BEEF-vdW predicts that Ga3PAs2 (space group C2/c) has a formation enthalpy of 0.0 eV per atom.
MACE-MPA-0 (machine-learned potential) gives Pt2PbSn (space group Fdd2) a formation enthalpy of -0.4 eV per atom.
MACE-MPA-0 (machine-learned potential) predicts that ordered Sc3Hf0.5Zr0.5O (space group Cm) has a formation enthalpy of -1.2 eV per atom.
hybrid DFT (HSE06) gives Al2B3As3Sb2 (space group Imm2) (remark: doubtful: it includes the strain energy of another functional's geometry) a formation enthalpy of 0.1 eV per atom.
DFT-PBEsol gives Ta2Ti2Cu3 (space group P3m1) a formation enthalpy of 0.0 eV per atom.
PET-MAD-S 1.6 (machine-learned potential) predicts that CaMg5AlGa (space group C2/c) has a formation enthalpy of -0.1 eV per atom.
N12 gives Co5Pd2 (space group C2/m) (remark: doubtful: it includes the strain energy of another functional's geometry) a formation enthalpy of 0.1 eV per atom.
PET-OMat-S (machine-learned potential) gives SrCo6As2 (space group P4/mmm) a formation enthalpy of -0.2 eV per atom.